| Crystal | Space group | System | Theory | Frequency of the lowest Γ-point optical mode (negative values denote imaginary frequencies) [cm^-1] |
|---|---|---|---|---|
| hcp Cu | P63/mmc | +0.8% biaxial strain in the (0001) plane | GFN1-xTB (tight binding) | 68.05 |
| trigonal Cd₃MgS₂Se₂ | #156 | - | PET-MAD-S 1.6 (machine-learned potential) | 30.62 |
| orthorhombic N₂VW | #25 | - | PET-OMAD-S (machine-learned potential) | 200.3 |
| tetragonal Si₃Sn | #115 | +1.6% (001) biaxial strain, out-of-plane dimension fixed | MACE-MPA-0 (machine-learned potential) | 114.5 |
| orthorhombic CoNi₃Si₆Ti₂ | #38 | - | PBE | 94.95 |
| GaAl2P3 | Imm2 | - | PET-OMat-S (machine-learned potential) | 114.3 |
| HfTaC2 | R-3m | - | vdW-DF-cx | 127.0 |
| tetragonal AgTe₂Y | #113 | uniaxial [110] strain of +1% | PBEsol | 44.13 |
| tetragonal NbNi₉TaTi | #99 | - | MACE-MPA-0 (machine-learned potential) | 77.43 |
| In2GaAl3N6 | P3m1 | - | PET-OMAD-S+D3(BJ) (machine-learned potential) | 82.76 |
| 1T-HfS2 | P-3m1 | - | rev-vdW-DF2 | 155.5 |
| cubic AlAuCuNi | #216 | - | EAM (force field) | 123.8 |